Computed values

Crystal  System  Method  Hf–O distance to the leaving group [Å]  Imaginary-mode frequency ν$_i$ (magnitude) [cm-1]
the second transition state in the aqueous cleavage of the Hf-O bond of Hf(OH)3-OY(OH)2(H2O) (a cluster model of doped or mixed HfO2) by HF with H3O⁺  3 further explicit waters, etchant at 1 mol/L, its parts already together, a path on which the metal first binds the new group; at this point: H transfer  B3LYP-D4/C-PCM  2.317  92